Computed values

## Nb2MoO8 (space group P1)
r2SCAN meta-GGA results
highest polar longitudinal frequency: 994 cm-1

## NaCoPO4 (space group P2_1/c)
r²SCAN+U and HSE06 results
highest polar longitudinal frequency: 1156 cm-1

## BaFe4Sb2O12 (space group I4/m)
r²SCAN+U and HSE06 results
highest polar longitudinal frequency: 762 cm-1

## Sr2SmSbO6 (space group P2_1/c)
r2SCAN meta-GGA results
highest polar longitudinal frequency: 701 cm-1

## monoclinic LiYO2
r2SCAN meta-GGA results
highest polar longitudinal frequency: 713 cm-1

## Zn2TeS (space group P-4m2)
r2SCAN meta-GGA results
highest polar longitudinal frequency: 295 cm-1

## lithium rhodium fluoride LiRhF6 (space group R-3)
r²SCAN and HSE06 results
highest polar longitudinal frequency: 714 cm-1

## barium bismuth phosphide Ba3BiP (space group Pnma)
r²SCAN and r²SCAN+rVV10 results
highest polar longitudinal frequency: 244 cm-1

## BaSb2F12 (space group P-1)
r²SCAN and r²SCAN+rVV10 results
highest polar longitudinal frequency: 722 cm-1

## gadolinium copper tin sulfide Gd3CuSnS7 (space group P6_3)
r²SCAN and HSE06 results
highest polar longitudinal frequency: 394 cm-1

## Tl2MnF5·H2O (space group Cmcm)
r²SCAN+U+rVV10 and HSE06 results
highest polar longitudinal frequency: 3527 cm-1

## α-BeSO4
r2SCAN meta-GGA results
highest polar longitudinal frequency: 1270 cm-1

## Ge3As4 (space group P-43m)
r2SCAN meta-GGA results
highest polar longitudinal frequency: 285 cm-1

## BaAu2GeS4 (space group I222)
r²SCAN and r²SCAN+rVV10 results
highest polar longitudinal frequency: 388 cm-1

## dysprosium ruthenium oxide Dy2Ru2O7 (space group Fd-3m)
PBEsol+U results
highest polar longitudinal frequency: 690 cm-1

## silver indium sulfide AgInS2 (space group R-3m)
r2SCAN meta-GGA results
highest polar longitudinal frequency: 280 cm-1